Calculated properties

Within r²SCAN on HSE06 geometries, the Y_Hf-Al_Zr associate in HZO in Pc, No. 7 (polar orthorhombic phase, Hf and Zr in alternate (001) planes, charge -1, spin 1/2, about C1 symmetry) (remark: this charge is never the stable one) is found to have a total aluminum spin population of -0.01 electrons, a total hafnium spin population of -0.01 electrons, a total oxygen spin population of 1.03 electrons, a total yttrium spin population of 0.00 electrons and a total zirconium spin population of -0.01 electrons.

Within r²SCAN+rVV10//rev-vdW-DF2, the overall reaction ZrF4(g) + 7/2 (AlI3)2(g) + 21/2 H2(g) -> ZrAl3(s) + 4 AlF(g) + 21 HI(g) (remark: this method missed its lab check, putting depositions too far uphill) is found to have an E_elec(products) − E_elec(reactants) of 30.12 eV, a reaction Gibbs energy at 200 °C with all gaseous species at partial pressures of 1 bar of 22.02 eV, a reaction Gibbs energy at 300 °C with all gaseous species at partial pressures of 1 bar of 20.51 eV and a reaction Gibbs energy at 400 °C with all gaseous species at partial pressures of 1 bar of 19.04 eV.